| Compound | Symmetry | Case | Functional | Result |
|---|---|---|---|---|
| Sr14Sn3As12 | R3 | (11-20) surface, ending in As over Sr | r²SCAN+rVV10 | mean surface energy γ 0.93 J m-2; tensile surface stress averaged over both faces and all in-plane directions 0.0 N/m |
| WSe2 | P63mc | (0001) surface, ending in Se over W, Se and Se | r²SCAN+rVV10 | mean surface energy γ 0.18 J m-2; cleavage energy per unit area 22.2 meV/Å^2; tensile surface stress averaged over both faces and all in-plane directions 0.1 N/m |
| La8IrSe4S3 | R-3m | (0001) facet, outermost layer a half layer of Se, subsurface 4 La | r²SCAN+rVV10 | mean surface energy γ 1.30 J m-2; tensile surface stress averaged over both faces and all in-plane directions -0.1 N/m |
| InTaSe2 | P-6m2 | (10-11) facet, outermost layer In, subsurface Se and, on the other side, outermost layer Ta, subsurface Se | DFT-r2SCAN | mean surface energy γ 0.69 J m-2; tensile surface stress averaged over both faces and all in-plane directions -0.2 N/m |